DFT results

## atomic Cl adsorbed on amorphous SiO2 with 4.1 Si-CH3 per nm², areal density of adsorbates: 0.69 nm⁻²
r²SCAN+rVV10 results
remark: one small patch, and a learned potential made the glass; at best metastable, as a reacted form is lower in r2SCAN+rVV10
surface distortion energy: 0.02 eV
interaction energy of the strained adsorbate and surface in the distortion/interaction analysis: -0.45 eV
E_c^nl contribution to E_ads: -0.15 eV
ΔZPE of adsorption: 0.01 eV

## PhSH adsorbed on Si(100)-(2×1), with one H on each dimer atom, adsorbed without dissociation, 0.85/nm²
r²SCAN+rVV10 results
surface distortion energy: 0.01 eV
E_def(adsorbate): 0.00 eV
interaction energy of the strained adsorbate and surface in the distortion/interaction analysis: -0.40 eV
E_c^nl contribution to E_ads: -0.29 eV

## HNMe2 adsorbed on hydroxylated monoclinic HfO2(-111), with 2.3 terminal OH and 2.3 bridging OH per nm², adsorbed without dissociation, 0.76/nm²
r²SCAN+rVV10 results
surface distortion energy: 0.27 eV
E_def(adsorbate): 0.05 eV
interaction energy of the strained adsorbate and surface in the distortion/interaction analysis: -1.85 eV
E_c^nl contribution to E_ads: -0.33 eV

## PH3 adsorbed on the hydroxylated α-Al2O3 (0001) surface (15.3 bridging OH nm⁻²), adsorbed without dissociation, 0.73/nm²
r²SCAN+rVV10 results
surface distortion energy: 0.02 eV
E_def(adsorbate): 0.01 eV
interaction energy of the strained adsorbate and surface in the distortion/interaction analysis: -0.35 eV
E_c^nl contribution to E_ads: -0.14 eV
ΔZPE of adsorption: 0.05 eV
highest harmonic wavenumber of the adsorbate: 2431 cm⁻¹

## ZnEt2 adsorbed on bare rutile TiO2(110), adsorbed without dissociation, 0.87/nm²
r²SCAN+rVV10 results
remark: at best metastable, as a reacted form is lower in r2SCAN+rVV10
surface distortion energy: 0.12 eV
E_def(adsorbate): 0.15 eV
interaction energy of the strained adsorbate and surface in the distortion/interaction analysis: -1.31 eV
E_c^nl contribution to E_ads: -0.49 eV